First-principles data

## orthorhombic Sc4S3 (No. 65)
r²SCAN results
d_max from Sc to its first coordination shell: 2.575 angstrom

## RhCo3Ni2 (Amm2)
r²SCAN results
formation energy from the elements: 0.00 eV/atom

## HfVCo2B6 (C2/m)
MACE-MPA-0 (machine-learned potential) results
formation energy from the elements: -0.63 eV/atom

## tetragonal Au2PdIn (No. 139)
optB86b-vdW results
formation energy from the elements: -0.26 eV/atom

## cubic Pd2CuIn (No. 225)
r²SCAN results
N(E) within ~0.2 eV of E_F: 0.386 states/eV per atom
Fermi velocity averaged over the Fermi surface: 8.523 10⁵ m/s

## tetragonal BeMnO2 (No. 122)
PBEsol+DMFT results
remark: not the ground state
largest screened d-shell local moment in the paramagnetic phase: 4.803 Bohr magnetons
largest instantaneous d-electron local moment: 4.823 Bohr magnetons

## triclinic SnAu2F8 (No. 2)
SevenNet-l3i5+D3(BJ) (machine-learned potential) results
V/N: 15.8 Å3/atom

## Ti2MnCdC (I4/mmm), on the lattice of Sc2MnCdC
HSE12s results
theoretical band gap: 0.00 eV